Simulation summary

Crystal & Symmetry & Case & Method & Remark & Result \\
\hline
CdLuNO & Pmma & - & DFT (r2SCAN) & - & lowest optical phonon frequency at Γ (imaginary shown as negative) 57.99 cm^-1 \\
N$_2$S$_3$O$_2$ & C2/c & at 2 GPa & r²SCAN+D3(BJ) & - & lowest optical phonon frequency at Γ (imaginary shown as negative) 42.14 cm^-1 \\
Ga$_2$PSb & R3m & - & DFT (r2SCAN) & - & lowest optical phonon frequency at Γ (imaginary shown as negative) 41.82 cm^-1 \\
Mo$_2$RhCo & Pmmm & +2.4% uniaxial strain along [001] & PET-MAD-S 1.6 (machine-learned potential) & - & lowest optical phonon frequency at Γ (imaginary shown as negative) 117.8 cm^-1 \\
Sn$_3$Se$_4$Te$_2$ & P$\bar{3}$m1 & - & rev-vdW-DF2 & doubtful: it relaxed to a cell whose proportions differ from the given one's by over 8% & lowest optical phonon frequency at Γ (imaginary shown as negative) 18.45 cm^-1 \\
strontium orthogermanate & P2$_1$/c & - & DFT (r2SCAN) & - & lowest optical phonon frequency at Γ (imaginary shown as negative) 65.58 cm^-1; mean clamped-ion dielectric constant 3.221; long-wavelength refractive index n$_∞$ averaged over polarisation directions 1.795 \\
HgZn$_4$Se$_2$Te$_3$ & R3m & - & PET-OMat-S+D3(BJ) (machine-learned potential) & - & lowest optical phonon frequency at Γ (imaginary shown as negative) 17.96 cm^-1 \\
Cd$_5$ZnSe$_4$Te$_2$ & P3m1 & - & PET-OMat-S (machine-learned potential) & - & lowest optical phonon frequency at Γ (imaginary shown as negative) 20.82 cm^-1; mean phonon thermal conductivity κ$_{ph}$ at a temperature of 300 K 1.913 W m⁻¹ K⁻¹; κ$_L$ perpendicular to c at 300 K 1.880 W m⁻¹ K⁻¹; lattice thermal conductivity κ$_L$ along c at 300 K 1.978 W m⁻¹ K⁻¹; mean phonon thermal conductivity κ$_{ph}$ at 300 K, excluding phonon-isotope scattering 1.930 W m⁻¹ K⁻¹ \\
ScIrCu$_6$ & Fm$\bar{3}$m & - & DFT-PBEsol & - & lowest optical phonon frequency at Γ (imaginary shown as negative) 54.78 cm^-1; electron-phonon coupling constant λ 0.332; conduction-electron mean free path at 300 K 5.542 nm \\
AuIrO2 & P63/mmc & on the lattice of AuAlO2 & MACE-MPA-0 (machine-learned potential) & - & lowest optical phonon frequency at Γ (imaginary shown as negative) 26.17 cm^-1 \\
Zr3STe5 & P3m1 & - & rVV10 & - & lowest optical phonon frequency at Γ (imaginary shown as negative) 20.04 cm^-1 \\
Hg$_2$GeSiAs$_4$ & I$\bar{4}$ & +2% uniaxial strain along [001] & PET-OMat-S (machine-learned potential) & - & lowest optical phonon frequency at Γ (imaginary shown as negative) 22.75 cm^-1 \\